Computed values

SrLaRu2Ge2 (P4mm), Hf substituting for La, 1 in 4 by r2SCAN → substitution energy 0.97 eV
Y5Si3 (I4/mcm), neutral Va_Si (10-fold site), 32-atom supercell, Y-rich conditions by r²SCAN+D3(BJ) → formation energy 1.64 eV
CaRh2GeP (I4mm), In_Ge, doped with 20% indium by PBEsol → density of states within about 0.4 eV of the Fermi level 0.458 states/eV per atom
Cr3Si-type Mo3Pt, Ni_Mo, 1/24 substitution by optPBE-vdW → substitution energy 0.30 eV
SrMg6Ga2 (P4/mmm), neutral Mg vacancy (site 3 of 3), 36-atom cell by HSE06 → density of states within about 0.4 eV of the Fermi level 0.355 states/eV per atom
Fe4PdNi5 (Pmmm) by SevenNet-l3i5 (machine-learned potential) → bulk modulus 217 GPa
Y2FeGa6 (Fm-3m), (111) face, film 4.9 angstroms in thickness by HSE06 → density of states within about 0.2 eV of the Fermi level 0.243 states/eV per atom, largest spin moment on one atom 2.798 μB
GeSiC (P1), As_Ge (site 3 of 4), 1/8 substitution by r²SCAN+SOC → density of states within about 0.4 eV of the Fermi level 0.165 states/eV per atom
AuIn6Bi2 (P2/m) by MS1 (remark: doubtful: it includes the strain energy of another functional's geometry) → formation energy -0.05 eV per atom
β-strontium cyanamide (R-3m) by HISS → calculated band gap 4.92 eV
CuAgGa2Se4 (I-4) by PET-MAD-S 1.6+D3(BJ) (machine-learned potential) → shear modulus (Hill average) 21.01 GPa, Young's modulus (Hill average) 56.63 GPa, energy of mixing from CuGaSe2 and AgGaSe2 in the I-42d structure 9.286 meV/atom, Poisson's ratio (Hill average) 0.348, longitudinal speed of sound in a polycrystal 3.983 km/s, transverse speed of sound in a polycrystal 1.925 km/s
Ni8P (I4/mmm), (110) face, film 10.3 angstroms in thickness by PBEsol → net magnetic moment 0.29 μB per atom
GdAgCu4 (F-43m), Au substituting for Cu, 1 in 16 by PBEsol → substitution energy -0.52 eV
La2Rh2Bi, thin (100)-oriented layer, thickness: approx. 8 Å, indexing: ordered cell by MS1 → calculated band gap 0.00 eV
GaF3 (gallium fluoride) (R-3c), (10-10) face, film 7.2 angstroms in thickness by HSE06 → calculated band gap 6.56 eV [experimental value: bulk GaF3 (R-3c): band gap 9.8 eV]
B2 CoFe (Pm-3m), Ru substituting for Co, 1 in 16 by PBEsol → substitution energy 0.74 eV